Relaxed structures from a DFT study of the reaction C(CH3)3* → H* + CH2C(CH3)2(g) (β-hydride elimination; the group's β H atom goes to a surface Sb atom that is bonded to its site) at two bonded surface atoms (Ga-C(CH3)3 and bare Sb) on otherwise clean GaSb(110)

They can include metastable forms and reference structures, such as a clean host or a free molecule. Learned potentials proposed many of the starting structures, and made any amorphous part.

A slab (C4Ga30H21Sb30, net moment 1 μB), relaxed in r2SCAN+rVV10 with the first 24 atoms held:
85
Lattice="12.9505 0 0 0 12.2098 0 0 0 27.5" pbc="T T F"
H 2.158 3.586 6
H 6.475 3.586 6
H 10.792 3.586 6
H 2.158 9.691 6
H 6.475 9.691 6
H 10.792 9.691 6
H 0 0.906 6.122
H 4.317 0.906 6.122
H 8.634 0.906 6.122
H 0 7.011 6.122
H 4.317 7.011 6.122
H 8.634 7.011 6.122
Ga 0 0 7.404
Ga 4.317 0 7.404
Ga 8.634 0 7.404
Sb 2.158 4.579 7.404
Sb 6.475 4.579 7.404
Sb 10.792 4.579 7.404
Ga 0 6.105 7.404
Ga 4.317 6.105 7.404
Ga 8.634 6.105 7.404
Sb 2.158 10.684 7.404
Sb 6.475 10.684 7.404
Sb 10.792 10.684 7.404
Ga 2.162 2.982 9.517
Ga 6.472 2.984 9.524
Ga 10.792 2.979 9.528
Ga 2.172 9.082 9.523
Ga 6.465 9.08 9.523
Ga 10.789 9.078 9.514
Sb 0.003 1.445 9.571
Sb 4.318 1.446 9.57
Sb 8.629 1.444 9.574
Sb 4.318 7.539 9.603
Sb 0.005 7.566 9.568
Sb 8.629 7.56 9.568
Sb 2.167 4.52 11.671
Sb 6.472 4.521 11.685
Sb 10.8 4.524 11.689
Ga 0.012 6.056 11.719
Ga 8.632 6.051 11.72
Sb 2.168 10.563 11.723
Sb 6.462 10.552 11.728
Sb 10.782 10.567 11.703
Ga 4.322 12.112 11.699
Ga 8.62 12.106 11.703
Ga 12.945 12.092 11.687
Ga 4.319 6.068 11.805
Sb 4.329 1.522 13.78
Sb 8.633 1.534 13.776
Sb 12.949 1.492 13.767
Ga 2.154 3.031 13.861
Ga 10.802 3.042 13.898
Ga 6.472 3.084 13.922
Sb 0.021 7.576 13.89
Sb 8.614 7.586 13.879
Ga 10.797 9.106 13.948
Ga 2.219 9.09 13.973
Ga 6.41 9.083 13.987
Sb 4.305 7.443 14.062
Ga 8.695 11.765 15.448
Ga 12.945 5.52 15.536
Ga 8.599 5.553 15.547
Ga 0.016 11.741 15.47
Ga 4.352 11.762 15.477
Sb 2.113 4.171 16.193
Sb 6.434 4.302 16.241
Sb 2.184 10.505 16.245
Sb 6.538 10.53 16.232
Sb 10.766 4.268 16.261
Ga 4.212 5.824 16.258
Sb 10.817 10.456 16.251
H 4.586 8.675 17.471
H 2.186 7.703 17.577
H 5.973 7.68 17.926
C 4.045 6.674 18.103
C 4.93 7.904 18.166
H 1.949 6.179 18.449
C 2.593 7.058 18.361
H 5.556 5.405 19.044
H 3.93 4.709 19.06
C 4.494 5.644 19.134
H 4.911 8.348 19.171
H 2.517 7.613 19.306
H 4.332 6.044 20.144

A slab (Ga30H13Sb30, net moment 1 μB), relaxed in r2SCAN+rVV10 with the first 24 atoms held:
73
Lattice="12.9505 0 0 0 12.2098 0 0 0 27.5" pbc="T T F"
H 2.158 3.586 6
H 6.475 3.586 6
H 10.792 3.586 6
H 2.158 9.691 6
H 6.475 9.691 6
H 10.792 9.691 6
H 0 0.906 6.122
H 4.317 0.906 6.122
H 8.634 0.906 6.122
H 0 7.011 6.122
H 4.317 7.011 6.122
H 8.634 7.011 6.122
Ga 0 0 7.404
Ga 4.317 0 7.404
Ga 8.634 0 7.404
Sb 2.158 4.579 7.404
Sb 6.475 4.579 7.404
Sb 10.792 4.579 7.404
Ga 0 6.105 7.404
Ga 4.317 6.105 7.404
Ga 8.634 6.105 7.404
Sb 2.158 10.684 7.404
Sb 6.475 10.684 7.404
Sb 10.792 10.684 7.404
Ga 2.157 2.96 9.501
Ga 6.474 2.973 9.522
Ga 10.791 2.969 9.52
Ga 2.166 9.08 9.521
Ga 6.474 9.077 9.517
Ga 10.788 9.076 9.516
Sb 4.318 1.441 9.58
Sb 8.631 1.448 9.573
Sb 12.948 1.439 9.581
Sb 8.632 7.55 9.578
Sb 0.002 7.558 9.57
Sb 4.319 7.551 9.577
Sb 2.165 4.488 11.667
Sb 6.473 4.481 11.71
Sb 10.787 4.476 11.712
Ga 4.326 6.022 11.718
Ga 8.629 6.013 11.712
Ga 12.945 6.004 11.688
Sb 2.165 10.573 11.722
Sb 6.484 10.58 11.707
Sb 10.779 10.582 11.702
Ga -0.001 12.099 11.709
Ga 4.325 12.113 11.716
Ga 8.631 12.127 11.707
Ga 2.164 2.945 13.82
Sb 12.941 7.594 13.812
Sb 12.94 1.444 13.86
Sb 4.35 1.466 13.866
Sb 8.612 1.47 13.856
Ga 10.786 2.992 13.931
Sb 4.331 7.502 13.893
Sb 8.616 7.544 13.874
Ga 2.209 9.078 13.94
Ga 6.445 9.089 13.917
Ga 10.763 9.104 13.919
Ga 6.476 3.071 13.97
Ga 12.779 5.644 15.52
Ga 0.004 11.64 15.528
Ga 4.321 11.657 15.533
Ga 8.629 11.664 15.52
Ga 8.612 5.548 15.58
Sb 2.237 4.642 15.884
Ga 4.564 6.083 16.149
Sb 10.765 4.234 16.319
Sb 2.165 10.361 16.286
Sb 6.477 10.36 16.273
Sb 10.785 10.366 16.276
Sb 6.496 4.241 16.354
H 2.01 3.543 17.17
